Computed values

PtNiSi (space group P3m1)
functional: DFT (PBE)
lattice parameter a: 3.895 Å
cell parameter along the c axis: 6.280 Å
mass per unit volume: 11.34 g cm⁻³
mean nearest-neighbour distance: 2.341 Å

RhCu3Al8 (space group C2), -1.2% biaxial strain in the (001) plane
functional: DFT-LDA
lattice parameter a: 7.507 Å
lattice parameter b: 5.901 Å
cell parameter along the c axis: 7.908 Å
mass per unit volume: 4.943 g cm⁻³
mean nearest-neighbour distance: 2.459 Å
shortest Al nearest-neighbour distance: 2.495 Å

ordered FeGe0.25Si0.75 (space group R3), +1% biaxial strain in the (0001) plane
functional: DFT (PBEsol)
lattice parameter a: 6.340 Å
cell parameter along the c axis: 7.709 Å
mass per unit volume: 7.059 g cm⁻³
mean nearest-neighbour distance: 2.290 Å
shortest Ge nearest-neighbour distance: 2.302 Å
longest Ge–X distance (X = first-shell neighbor): 2.795 Å

ordered GaTe0.25Se0.5S0.25 (space group P3m1), -4.5% biaxial strain in the (0001) plane
functional: PBE+D3(BJ)
lattice parameter a: 3.647 Å
cell parameter along the c axis: 16.32 Å
mass per unit volume: 5.268 g cm⁻³
mean nearest-neighbour distance: 2.443 Å
shortest Te nearest-neighbour distance: 2.578 Å
longest Te–X distance (X = first-shell neighbor): 2.578 Å

magnesium vanadium nitride Mg4VN4 (space group P-43m), no spin
functional: DFT (PBEsol)
lattice parameter a: 4.770 Å
mass per unit volume: 3.123 g cm⁻³
mean nearest-neighbour distance: 2.034 Å

Sr2SeSO2 (space group R3m)
functional: DFT (PBEsol)
lattice parameter a: 4.249 Å
cell parameter along the c axis: 24.47 Å
mass per unit volume: 4.144 g cm⁻³
mean nearest-neighbour distance: 2.018 Å

mercury bismuth bromide Hg2BiBr (space group R-3m), at 2 GPa
functional: DFT (PBE)
lattice parameter a: 4.310 Å
cell parameter along the c axis: 22.02 Å
mass per unit volume: 9.705 g cm⁻³
mean nearest-neighbour distance: 3.061 Å

TiSi7C8 (space group P3m1), -1.5% biaxial strain in the (0001) plane
functional: DFT-LDA
lattice parameter a: 3.037 Å
cell parameter along the c axis: 20.46 Å
mass per unit volume: 3.460 g cm⁻³
mean nearest-neighbour distance: 1.868 Å
shortest Ti nearest-neighbour distance: 1.952 Å
longest Ti–X distance (X = first-shell neighbor): 2.043 Å

Au-In-Sn compound Au4In3Sn (space group Pmm2), -3.6% uniaxial strain along [001]
functional: DFT (PBE)
remark: doubtful
lattice parameter a: 3.846 Å

strontium titanium tin oxide Sr2TiSnO6 (space group P4/mmm)
functional: DFT (PBE)
lattice parameter a: 5.681 Å
cell parameter along the c axis: 4.035 Å
mass per unit volume: 5.582 g cm⁻³
mean nearest-neighbour distance: 2.154 Å

PbSi2Ge3 (space group P3m1), +0.75% biaxial strain in the (0001) plane
functional: DFT (PBE)
lattice parameter a: 4.157 Å
cell parameter along the c axis: 10.30 Å
mass per unit volume: 5.185 g cm⁻³
mean nearest-neighbour distance: 2.485 Å
shortest Si nearest-neighbour distance: 2.416 Å
longest Si–X distance (X = first-shell neighbor): 2.516 Å

MgNiCr4O8 (space group F-43m)
functional: DFT (PBEsol)
remark: doubtful
lattice parameter a: 8.274 Å
mass per unit volume: 4.913 g cm⁻³
mean nearest-neighbour distance: 1.967 Å

Ir-Rh compound IrRh (space group Pmmm), -1% uniaxial strain along [001]
functional: r2SCAN meta-GGA
lattice parameter a: 2.710 Å
lattice parameter b: 3.845 Å
cell parameter along the c axis: 8.034 Å
mass per unit volume: 17.56 g cm⁻³
mean nearest-neighbour distance: 2.670 Å
shortest Rh nearest-neighbour distance: 2.668 Å

Gd-Co-Ga compound Gd4CoGa12 (space group Im-3m)
functional: PBE+U
lattice parameter a: 8.647 Å

hafnium titanium nitride Hf2TiN3 (space group P-3m1), +3% biaxial strain in the (0001) plane
functional: DFT (PBE)
lattice parameter a: 3.254 Å
cell parameter along the c axis: 7.490 Å
mass per unit volume: 10.80 g cm⁻³
mean nearest-neighbour distance: 2.245 Å
shortest N nearest-neighbour distance: 2.232 Å
longest N–X distance (X = first-shell neighbor): 2.301 Å

ordered Zr0.5Ti0.5O2 (space group P21)
functional: DFT (PBEsol)
lattice parameter a: 4.954 Å
lattice parameter b: 5.054 Å
cell parameter along the c axis: 5.124 Å
mass per unit volume: 5.327 g cm⁻³
mean nearest-neighbour distance: 1.984 Å
cell angle beta (conventional cell): 99.29 degrees
measured: Zr0.5Ti0.5O2 (orthorhombic, Pbcn): density 5.06 g/cm³

Ba2ZrTiO6 (space group P4/mmm), at 8 GPa
functional: DFT (PBEsol)
lattice parameter a: 4.046 Å
cell parameter along the c axis: 8.026 Å
mass per unit volume: 6.441 g cm⁻³
mean nearest-neighbour distance: 2.146 Å
shortest Ba nearest-neighbour distance: 2.796 Å
longest Ba–X distance (X = first-shell neighbor): 2.904 Å

V2CO (space group R-3m)
functional: DFT (PBEsol)
lattice parameter a: 2.933 Å
cell parameter along the c axis: 14.61 Å
mass per unit volume: 5.945 g cm⁻³
mean nearest-neighbour distance: 2.038 Å
shortest C nearest-neighbour distance: 1.985 Å
longest C–X distance (X = first-shell neighbor): 1.985 Å

In2Ga3AlN6 (space group Pm)
functional: DFT (PBE)
lattice parameter a: 5.735 Å
lattice parameter b: 3.312 Å
cell parameter along the c axis: 8.191 Å
mass per unit volume: 5.870 g cm⁻³
mean nearest-neighbour distance: 1.978 Å
cell angle beta (conventional cell): 90.03 degrees

SrRuO3 (space group I4/mcm)
functional: DFT (PBE)
lattice parameter a: 5.562 Å
cell parameter along the c axis: 8.033 Å
mass per unit volume: 6.327 g cm⁻³
mean nearest-neighbour distance: 2.115 Å
measured: SrRuO3 (orthorhombic perovskite, Pnma): density 6518 kg/m³

ordered Ta1.5Nb0.5TiC3 (space group Pm), +1.5% biaxial strain in the (001) plane
functional: DFT (PBE)
lattice parameter a: 5.510 Å
lattice parameter b: 3.188 Å
cell parameter along the c axis: 7.611 Å
mass per unit volume: 9.982 g cm⁻³
mean nearest-neighbour distance: 2.208 Å
shortest Nb nearest-neighbour distance: 2.208 Å

TaNb2CO2 (space group Cm)
functional: DFT (PBE)
lattice parameter a: 7.862 Å
lattice parameter b: 2.969 Å
cell parameter along the c axis: 5.946 Å
mass per unit volume: 9.982 g cm⁻³
mean nearest-neighbour distance: 2.234 Å
cell angle beta (conventional cell): 100.0 degrees

CuO (space group P42/mmc)
functional: DFT (PBEsol)
lattice parameter a: 2.897 Å
cell parameter along the c axis: 5.103 Å
mass per unit volume: 6.167 g cm⁻³
mean nearest-neighbour distance: 1.930 Å
measured: CuO (C2/c): density 6.4 g/cm³ (293 to 298 K)

CsCl-type RuTi, +3.6% biaxial strain in the (111) plane
functional: DFT (PBE)
lattice parameter a: 3.125 Å
mass per unit volume: 8.129 g cm⁻³
mean nearest-neighbour distance: 2.586 Å
shortest Ru nearest-neighbour distance: 2.586 Å
longest Ru–X distance (X = first-shell neighbor): 2.745 Å
lattice strain Δd/d0 of the (111) planes: -3.071 %
measured: unstrained RuTi (B2, Pm-3m): a = 3.067 Å

1T-SnS2
functional: PBE+D3(BJ)
lattice parameter a: 3.667 Å
cell parameter along the c axis: 5.800 Å
mass per unit volume: 4.494 g cm⁻³
mean nearest-neighbour distance: 2.582 Å
shortest S nearest-neighbour distance: 2.582 Å
longest S–X distance (X = first-shell neighbor): 2.582 Å
measured: a = 3.647, c = 5.899 Å (2H), density 4.49 g/cm³

palladium nickel silicide PdNi3Si4 (space group Pm), +1% uniaxial strain along [001]
functional: DFT (PBEsol)
lattice parameter a: 5.211 Å
lattice parameter b: 3.368 Å
cell parameter along the c axis: 5.728 Å
mass per unit volume: 6.523 g cm⁻³
mean nearest-neighbour distance: 2.301 Å
shortest Si nearest-neighbour distance: 2.237 Å

Ta-Mo compound TaMo5 (space group Cmmm), +2% biaxial strain in the (001) plane
functional: DFT (PBE)
lattice parameter a: 4.599 Å
lattice parameter b: 13.77 Å
cell parameter along the c axis: 3.145 Å
mass per unit volume: 11.02 g cm⁻³
mean nearest-neighbour distance: 2.758 Å
shortest Mo nearest-neighbour distance: 2.744 Å

MgZnO2 (space group P-4m2)
functional: DFT (PBE)
lattice parameter a: 3.284 Å
cell parameter along the c axis: 4.550 Å
mass per unit volume: 4.117 g cm⁻³
mean nearest-neighbour distance: 1.991 Å
shortest Mg nearest-neighbour distance: 1.985 Å
longest Mg–X distance (X = first-shell neighbor): 1.985 Å

niobium ruthenium oxide NbRuO4 (space group P21/c), at 4 GPa
functional: DFT (PBE)
lattice parameter a: 4.963 Å
lattice parameter b: 4.956 Å
cell parameter along the c axis: 4.979 Å
mass per unit volume: 6.996 g cm⁻³
mean nearest-neighbour distance: 2.025 Å
mean distance d_avg of the 6 nearest atoms from the Ru site: 2.032 Å

Cd4SSeTe2 (space group Pm), at 2 GPa
functional: DFT (PBEsol)
lattice parameter a: 7.115 Å
lattice parameter b: 4.341 Å
cell parameter along the c axis: 7.505 Å
mass per unit volume: 5.844 g cm⁻³
mean nearest-neighbour distance: 2.592 Å
shortest S nearest-neighbour distance: 2.491 Å

ordered GaTe0.5S0.5 (space group Fmmm), at 4 GPa
functional: DFT (PBEsol)
lattice parameter a: 6.334 Å
lattice parameter b: 10.25 Å
cell parameter along the c axis: 10.45 Å
mass per unit volume: 5.854 g cm⁻³
mean nearest-neighbour distance: 2.588 Å

D03 AlFe3
functional: DFT (PBEsol)
lattice parameter a: 5.662 Å
mass per unit volume: 7.120 g cm⁻³
mean nearest-neighbour distance: 2.452 Å
measured: a = 5.78 Å (face-centred cubic), density 6.7 g/cm³